Computed values

* Ge5HfN8 (No. 82): PET-MAD-S 1.6 (machine-learned potential) lowest optical phonon at the zone centre (negative if imaginary) 80.77 cm⁻¹